First-principles data

| formula | space group | case | theory | remark | result |
|---|---|---|---|---|---|
| CaSc$_{4}$Se$_{5}$ (calcium scandium selenide) | C2/m, monoclinic | neutral Ca-on-Sc antisite (site 1 of 2), 30-atom cell | hybrid DFT (HSE06) | - | density of states within about 0.4 eV of the Fermi energy 0.355 states/eV per atom |
| D022 Al$_{3}$Ta | - | Ta-site Li, 1 in 9 | MS-PBEl | - | density of states within about 0.4 eV of the Fermi energy 0.212 states/eV per atom |
| MnCoB$_{2}$ (manganese cobalt boride) | Pmc2$_{1}$, orthorhombic | Mn-site Cr, 25% Cr | hybrid DFT (HSE06) | doubtful: the cell isn't fully relaxed | density of states within about 0.4 eV of the Fermi energy 0.185 states/eV per atom; DOS spin polarization near E$_{F}$ 17.89 %; net spin magnetization integrated over the cell 18.31 μB; largest on-site spin moment 3.427 μB |
| GeSi$_{3}$C$_{3}$Sn | Amm2, orthorhombic | C-site N (4-fold site), 1 in 12 | DFT-PBEsol | - | density of states within about 0.4 eV of the Fermi energy 0.089 states/eV per atom |
| ZrMoN$_{2}$ (zirconium molybdenum nitride) | P$\bar{6}$m2, hexagonal | N-site P (next to 3 Mo and 2 Zr), 1 in 16 | hybrid DFT (HSE06) | - | density of states within about 0.4 eV of the Fermi energy 0.283 states/eV per atom |
| intermetallic Mo$_{3}$Cr$_{13}$ | Amm2, orthorhombic | Cr-site Fe (site 3 of 7), 1 in 26 | r2SCAN+rVV10 | doubtful | density of states within about 0.4 eV of the Fermi energy 0.327 states/eV per atom; DOS spin polarization near E$_{F}$ 10.74 %; net spin magnetization integrated over the cell 2.031 μB; largest on-site spin moment 3.057 μB |
| CaPdPtGe$_{2}$ (calcium palladium platinum germanide) | I$\bar{4}$m2, tetragonal | neutral Ca vacancy, 25-atom cell | DFT (r2SCAN) | - | density of states within about 0.4 eV of the Fermi energy 0.479 states/eV per atom |
| Zr$_{5}$Ge$_{3}$ (zirconium germanide) | P6$_{3}$/mcm, hexagonal | Zr-site Ta (15-fold site), 5% Ta | vdW-DF2 | - | density of states within about 0.4 eV of the Fermi energy 0.602 states/eV per atom |
| intermetallic TaIr | Pmma, orthorhombic | Ir-site Cr (site 1 of 2), 1 in 12 | r2SCAN+SOC | - | density of states within about 0.4 eV of the Fermi energy 0.756 states/eV per atom |
| intermetallic Ca$_{2}$Cu$_{3}$InGa$_{4}$ | P$\bar{4}$m2, tetragonal | - | DFT-PBEsol | - | density of states within about 0.4 eV of the Fermi energy 0.387 states/eV per atom |
| intermetallic Zr$_{3}$Au | P4/mmm, tetragonal | - | BEEF-vdW | - | density of states within about 0.4 eV of the Fermi energy 0.864 states/eV per atom |
| ScMnRuSi$_{2}$ (scandium manganese ruthenium silicide) | I$\bar{4}$m2, tetragonal | - | hybrid DFT (HSE06) | - | density of states within about 0.4 eV of the Fermi energy 0.308 states/eV per atom; DOS spin polarization near E$_{F}$ 5.18 %; largest on-site spin moment 3.584 μB |
| Y2IrNi3Ga4 | C222 | - | DFT-PBEsol | - | density of states within about 0.4 eV of the Fermi energy 0.609 states/eV per atom |
| Sc$_{3}$CuO (scandium copper oxide) | Cmcm, orthorhombic | neutral Cu vacancy, 30-atom cell | DFT (r2SCAN) | - | density of states within about 0.4 eV of the Fermi energy 0.789 states/eV per atom |
| ZrW$_{2}$MoN$_{2}$ (zirconium tungsten molybdenum nitride) | P4mm, tetragonal | N-site B (next to 1 Mo and 5 W), 6.25% B | hybrid DFT (HSE06) | - | density of states within about 0.4 eV of the Fermi energy 0.414 states/eV per atom |
| Cr$_{2}$Se$_{3}$ (chromium selenide) | P$\bar{3}$1c, trigonal | Cr-site Pt (site 2 of 3), 1 in 16 | DFT (r2SCAN) | - | density of states within about 0.4 eV of the Fermi energy 0.199 states/eV per atom; DOS spin polarization near E$_{F}$ 56.98 %; net spin magnetization integrated over the cell 45.97 μB; largest on-site spin moment 3.185 μB |